DFT results

r²SCAN+rVV10 predicts that NaCdAuTe2 (space group Pccm) has a field gradient Vzz (Au) of -50.6 ×10²¹ V/m², a field gradient's asymmetry (Au) of 0.02, a quadrupole coupling size (Au) of 670 MHz and a highest NQR line (Au) of 335 MHz. r²SCAN + SOC predicts that BaSrMgP2 (space group Cmc21) has a undoped carriers of each sign (600 K) of 1.4e+14 per cm³. r2SCAN predicts that LuOs2Al10 (space group Cmcm) has a quadrupole coupling size (Os) of 103 MHz and a highest NQR line (Os) of 55.7 MHz. r2SCAN predicts that LiIrF6 (space group R-3) has a quadrupole coupling size (Ir) of 895 MHz and a highest NQR line (Ir) of 448 MHz. r2SCAN predicts that Fe5O8 (space group C2/m) has a net magnetic moment of 0.15 μB per atom. r2SCAN predicts that Mg2Ir2Si (space group C2/c) has a quadrupole coupling size (Ir) of 702 MHz and a highest NQR line (Ir) of 355 MHz. r2SCAN predicts that Sr7CaIr2O12 (space group R32) has a sizes of spin moments (with spin-orbit coupling, Ir) of 0.11 μB and a net spin moment (with spin-orbit coupling) of 0.41 μB per formula unit. HSE06 gives Fr2RbZnF6 (space group Fm-3m) a sizes of the largest moments within atomic spheres (Zn) of 0.29 μB and a sizes of the largest moments within atomic spheres (F) of 0.12 μB.